{"formula": "KHgZnF6", "sg": "F-43m", "xc": "r²SCAN, from the Fermi surface", "mean plasma frequency [eV]": 2.80}
{"formula": "bismuth antimonide (BiSb)", "sg": "Fm-3m", "xc": "r²SCAN+rVV10, from the Fermi surface", "mean plasma frequency [eV]": 5.33}
{"formula": "KAu4Ga6", "sg": "I4/mmm", "xc": "r²SCAN, from the Fermi surface", "mean plasma frequency [eV]": 5.34}
{"formula": "TiWO4", "sg": "P21/c", "xc": "r²SCAN+rVV10, from the Fermi surface", "mean plasma frequency [eV]": 1.41}
{"formula": "Nb2O3F3", "sg": "F-43m", "xc": "r²SCAN, from the Fermi surface", "mean plasma frequency [eV]": 0.25}
{"formula": "TbRh3B2", "sg": "P6/mmm", "xc": "r²SCAN+rVV10, from the Fermi surface", "mean plasma frequency [eV]": 5.00}
{"formula": "Sc2OsC2", "sg": "Pnma", "xc": "r²SCAN+rVV10, from the Fermi surface", "mean plasma frequency [eV]": 2.65}
{"formula": "Y3Pd8Sb4", "sg": "Fm-3m", "xc": "r²SCAN, from the Fermi surface", "mean plasma frequency [eV]": 2.42}
{"formula": "Sb5Te4", "sg": "P-3m1", "xc": "r²SCAN, from the Fermi surface", "mean plasma frequency [eV]": 4.00}
{"formula": "ThMg3Ru4", "sg": "R-3m", "xc": "r²SCAN, from the Fermi surface", "mean plasma frequency [eV]": 3.14}
{"formula": "SrCaGa4", "sg": "P6/mmm", "xc": "r²SCAN, from the Fermi surface", "mean plasma frequency [eV]": 3.97}
{"formula": "Nd3Bi2O2", "sg": "I4/mmm", "xc": "r²SCAN+rVV10, from the Fermi surface", "mean plasma frequency [eV]": 3.68}
{"formula": "Cs2Au3", "sg": "Immm", "xc": "r²SCAN+rVV10, from the Fermi surface", "mean plasma frequency [eV]": 3.72}
{"formula": "HgGeTe", "sg": "P3m1", "xc": "r²SCAN+rVV10, from the Fermi surface", "mean plasma frequency [eV]": 3.64}
{"formula": "YNi2CuBe2", "sg": "Cmmm", "xc": "PBEsol, from the Fermi surface", "mean plasma frequency [eV]": 5.25}
{"formula": "Sc3Zr5N", "sg": "P3m1", "xc": "r²SCAN, from the Fermi surface", "mean plasma frequency [eV]": 2.07}
{"formula": "Ta2WOs", "sg": "Fm-3m", "xc": "r²SCAN, from the Fermi surface", "mean plasma frequency [eV]": 3.75}
{"formula": "KNbO2F", "sg": "P4/mmm", "xc": "r²SCAN, from the Fermi surface", "mean plasma frequency [eV]": 3.64}
{"formula": "Ta4CN3", "sg": "Pm-3m", "xc": "r²SCAN, from the Fermi surface", "mean plasma frequency [eV]": 9.66}
{"formula": "Sr21La6O26", "sg": "I4/mmm", "xc": "r²SCAN, from the Fermi surface", "mean plasma frequency [eV]": 2.34}
{"formula": "Os4AlSi3", "sg": "R3", "xc": "r²SCAN, from the Fermi surface", "mean plasma frequency [eV]": 2.55}
{"formula": "MgAg4Zn3", "sg": "Im-3m", "xc": "r²SCAN, from the Fermi surface", "mean plasma frequency [eV]": 8.74}
{"formula": "Ge5AsTe4", "sg": "I4/mmm", "xc": "r²SCAN+rVV10, from the Fermi surface", "mean plasma frequency [eV]": 4.74}
{"formula": "Y3GaN2", "sg": "P63/mmc", "xc": "r²SCAN, from the Fermi surface", "mean plasma frequency [eV]": 3.68}